Simulation summary

Q: What does DFT (LDA) give for orthorhombic Rh3PtAl4 (Pmmm)?
A: The N(E) within ~0.4 eV of EF is 0.314 states/eV per atom.

Q: What does DFT-r2SCAN give for a neutral Mg-on-Ga antisite in tetragonal MgPdGa (I4mm) (27-site supercell)?
A: The N(E) within ~0.4 eV of EF is 0.291 states/eV per atom.

Task: estimate the DFT (LDA) result for orthorhombic Mg2Cu5Ga4 (Fmmm).
Answer: N(E) within ~0.4 eV of EF 0.262 states/eV per atom

Task: estimate the DFT-HSE06 result for a neutral Mg-on-Hf antisite in MgHf2Pd9 (P4/mmm) (24-atom cell).
Answer: N(E) within ~0.4 eV of EF 0.453 states/eV per atom

Task: estimate the optB88-vdW result for Mo2NiAl9 (P1).
Answer: N(E) within ~0.4 eV of EF 0.461 states/eV per atom

Q: What does DFT-r2SCAN give for a neutral vacancy on the Ru sublattice (12-fold site) in cubic Zr4Ru7Ge6 (Im-3m) (34-site supercell)?
A: The N(E) within ~0.4 eV of EF is 0.524 states/eV per atom.

Task: estimate the DFT (LDA) result for Y substituting for U in UAsSb (P4/nmm) (1 in 8).
Answer: N(E) within ~0.4 eV of EF 1.812 states/eV per atom, degree of spin polarisation around EF 10.55 %, net spin magnetisation per cell 1.863 Bohr magnetons and max. atomic spin moment ms 1.564 Bohr magnetons

Task: estimate the DFT-r2SCAN result for a neutral vacancy on the Sc sublattice in hexagonal Sc3GaO (P63/mmc) (30-site supercell).
Answer: N(E) within ~0.4 eV of EF 0.717 states/eV per atom

Task: estimate the HSE12s result for a substitutional W impurity at the Mo site in tetragonal Nb2MoCu (P4/mmm) (substitution level 1/8).
Answer: N(E) within ~0.4 eV of EF 0.631 states/eV per atom

Task: estimate the DFT (LDA) result for cubic NbAg3 (Fm-3m).
Answer: N(E) within ~0.4 eV of EF 0.484 states/eV per atom, G_Hill 46.89 GPa, Hill Young's modulus EH 129.1 GPa, mixing energy relative to Nb and Ag in the Im-3m structure 277.7 meV/atom and polycrystalline Poisson's ratio ν (Hill average) 0.377

Q: What does DFT-PBEsol give for tetragonal La2Zn4SnGe3 (P-4m2)?
A: The N(E) within ~0.4 eV of EF is 0.424 states/eV per atom.

Q: What does MS-B86bl give for orthorhombic ScNiSi (Imma)?
A: The N(E) within ~0.4 eV of EF is 0.626 states/eV per atom.